Calculated properties

Formula & Symmetry & Case & Method & Remark & Result & measured \\
\hline
TiWO5 & Amm2 & +2.4% (001) biaxial strain, out-of-plane dimension fixed & r2SCAN & doubtful & near-Fermi-level density of states (DOS, window half-width ≈ 0.2 eV) 0.048 states/eV per atom & - \\
Ba2ZrTiO6 & Pmm2 & started as Pmm2 & r2SCAN & doubtful: it includes the strain energy of another functional's geometry & E_f -3.51 eV/atom & - \\
Al4SbAs3 & P-43m & under uniaxial strain of -3% in the [001] direction & PBEsol+D3(BJ) & - & conduction-band effective mass 0.17 mₑ & - \\
RbK2Mn2F7 & I4/mmm & - & vdW-DF & not the ground state & directional harmonic mean hole mass ⟨1/mh*⟩⁻¹ 1.263 mₑ; largest local magnetic moment (spin contribution) 4.635 Bohr magnetons & - \\
Sr2TiSnO6 & P4/m & -2.25% (110) biaxial strain, out-of-plane dimension fixed & rev-vdW-DF2 & - & calculated lowest direct bandgap 3.224 eV & - \\
IrHf2NbO8 & Cmm2 & - & LDA & - & unit-cell parameter a 6.680 Å; unit-cell parameter b 6.719 Å; lattice parameter c 6.194 Å; calculated density 9.199 g cm⁻³; mean nearest-neighbour distance 1.995 Å; smallest first-neighbour distance of hafnium 2.025 Å & - \\
NbW2Mo3 & C2/m & +1.6% isotropic strain within the (010) plane & PBEsol & - & near-Fermi-level density of states (DOS, window half-width ≈ 0.2 eV) 0.469 states/eV per atom; elastic strain energy 10.45 meV atom⁻¹; average in-plane stress (tensile positive) 6.788 GPa & - \\
Ta2NbTe6 & Cm & +1.5% biaxial strain in the (100) plane & PBE+D3(BJ) & - & near-Fermi-level density of states (DOS, window half-width ≈ 0.2 eV) 0.390 states/eV per atom; elastic strain energy 2.618 meV atom⁻¹; average in-plane stress (tensile positive) 1.096 GPa & - \\
tetragonal ZrO2 & - & -1.2% isotropic strain within the (001) plane & CHGNet 0.3.0 (machine-learned potential) & - & elastic strain energy 4.066 meV atom⁻¹; average in-plane stress (tensile positive) -4.998 GPa & - \\
SnC & P63mc & - & PBE & - & calculated lowest direct bandgap 0.678 eV & - \\
Sn5Ge2Si3 & R3m & under uniaxial strain of -1.5% in the [0001] direction & PET-MAD-S 1.6 (machine-learned potential) & - & cell volume per atom 27.8 Å³/atom & - \\
Sb2Se3 & Pnma & +3% uniaxial strain along [010] & MACE-MPA-0+D3(BJ) (machine-learned potential) & - & elastic strain energy 2.921 meV atom⁻¹; uniaxial stress (tension positive) 1.135 GPa & - \\
Pb3Hf2TiO9 & P4/mmm & - & PBE & - & unit-cell parameter a 4.109 Å; lattice parameter c 12.22 Å; calculated density 9.420 g cm⁻³; mean nearest-neighbour distance 2.186 Å; smallest first-neighbour distance of oxygen 1.923 Å; longest O–neighbour distance in the first coordination sphere 2.109 Å & - \\
CdHg2Te3 & Imm2 & -3% isotropic strain within the (010) plane & PBEsol & - & unit-cell parameter a 4.473 Å; unit-cell parameter b 14.22 Å; lattice parameter c 6.303 Å; calculated density 7.425 g cm⁻³; mean nearest-neighbour distance 2.785 Å; smallest first-neighbour distance of tellurium 2.778 Å & - \\
BaSrZr2O6 & Cmmm & - & HSE06@PBE & - & calculated band gap 5.04 eV & - \\
B2 LaIn & - & - & PBEsol & - & calculated density 7.131 g cm⁻³; mean nearest-neighbour distance 3.373 Å; unit-cell parameter a 3.895 Å; mean distance between the indium site and the 8 closest atoms 3.373 Å & a = 3.985 Å (CsCl type, 298 K) \\